{"formula": "BiGaTeO₆", "sg": "P312", "xc": "r2SCAN shifted to the HSE06 gap", "refractive index at long wavelengths": 2.10, "electronic permittivity": 4.40, "refractive index at 589 nm": 2.16, "birefringence at long wavelengths": 0.006, "birefringence at 589 nm": 0.010, "Abbe number": 23}
{"formula": "Fe₃Al₂Si₃O₁₂", "sg": "Cc", "xc": "r2SCAN+U shifted to the HSE06 gap", "refractive index at long wavelengths": 1.80, "electronic permittivity": 3.23, "refractive index at 589 nm": 1.82, "Abbe number": 54, "onset of direct absorption at 1 per μm [eV]": 4.00, "calculated onset above band gap [eV]": 0.09, "observed": "Fe3Al2Si3O12 (almandine garnet): refractive index 1.83 (single crystal, at 589 nm, natural mineral)"}
{"formula": "C₁₄H₁₂ClNO₂", "sg": "P1̄", "xc": "r2SCAN+rVV10 shifted to the HSE06 gap", "refractive index at long wavelengths": 1.84, "electronic permittivity": 3.40, "refractive index at 589 nm": 1.91, "birefringence at long wavelengths": 0.487, "birefringence at 589 nm": 0.578, "Abbe number": 16}
{"formula": "PbAt₂", "sg": "R3̄m", "xc": "r2SCAN shifted to the HSE06 gap+SOC", "refractive index at long wavelengths": 3.14, "electronic permittivity": 9.88, "refractive index at 589 nm": 3.50, "birefringence at long wavelengths": 0.284, "birefringence at 589 nm": 0.208, "onset of direct absorption at 1 per μm [eV]": 0.95}
{"formula": "RbLi₂NbS₄", "sg": "I4̄2m", "xc": "r2SCAN+rVV10 shifted to the HSE06 gap", "refractive index at long wavelengths": 2.22, "electronic permittivity": 4.91, "refractive index at 589 nm": 2.37, "birefringence at long wavelengths": 0.026, "birefringence at 589 nm": 0.043, "Abbe number": 9.3}
{"formula": "MnSb₂O₆Se", "sg": "C2/c", "xc": "r2SCAN+U shifted to the HSE06 gap", "refractive index at long wavelengths": 2.11, "electronic permittivity": 4.47, "refractive index at 589 nm": 2.19, "birefringence at long wavelengths": 0.103, "birefringence at 589 nm": 0.119, "Abbe number": 21}
{"formula": "RbPO₃", "sg": "P2₁/c", "xc": "r2SCAN shifted to the HSE06 gap", "refractive index at long wavelengths": 1.50, "electronic permittivity": 2.26, "refractive index at 589 nm": 1.51, "birefringence at long wavelengths": 0.028, "birefringence at 589 nm": 0.029, "Abbe number": 82}
{"formula": "BaInSb", "sg": "Cm", "xc": "r2SCAN+rVV10 shifted to the HSE06 gap", "refractive index at long wavelengths": 4.45, "electronic permittivity": 19.8, "refractive index at 589 nm": 4.00, "birefringence at long wavelengths": 1.173, "birefringence at 589 nm": 0.859, "onset of direct absorption at 1 per μm [eV]": 0.94}
{"formula": "Tl₂TeSe₄", "sg": "C2/m", "xc": "r2SCAN+rVV10 shifted to the HSE06 gap", "refractive index at long wavelengths": 3.63, "electronic permittivity": 13.2, "refractive index at 589 nm": 4.12, "birefringence at long wavelengths": 0.406, "birefringence at 589 nm": 1.165, "onset of direct absorption at 1 per μm [eV]": 1.00}
{"formula": "C₃H₈ClNO₄", "sg": "P2₁/c", "xc": "r2SCAN+rVV10 shifted to the HSE06 gap", "refractive index at long wavelengths": 1.58, "electronic permittivity": 2.49, "refractive index at 589 nm": 1.59, "birefringence at long wavelengths": 0.024, "birefringence at 589 nm": 0.025, "Abbe number": 77}
{"formula": "SrCuScSe3", "sg": "Pnma", "xc": "r2SCAN shifted to the HSE06 gap", "refractive index at long wavelengths": 2.64, "electronic permittivity": 6.99, "refractive index at 589 nm": 2.97, "birefringence at long wavelengths": 0.177, "birefringence at 589 nm": 0.397, "onset of direct absorption at 1 per μm [eV]": 2.12}
{"formula": "RbTlMoO₄", "sg": "P2₁/m", "xc": "r2SCAN shifted to the HSE06 gap", "refractive index at long wavelengths": 1.95, "electronic permittivity": 3.79, "refractive index at 589 nm": 2.00, "birefringence at long wavelengths": 0.036, "birefringence at 589 nm": 0.041, "Abbe number": 22}